Computed values

β-germanium nitride, (10-10) face; r2SCAN+rVV10 (remark: may be polar); γ_surf: 1.9 J m-2
LaLu2Cu3Si3 [P-6m2], (0001) face; DFT-r2SCAN; γ_surf: 1.5 J m-2
PaB2P2N7 [Pmn21], (110) surface; DFT-r2SCAN; γ_surf: 0.8 J m-2
ThAuSi [P-6m2], (11-22) face; r2SCAN+rVV10; γ_surf: 1.6 J m-2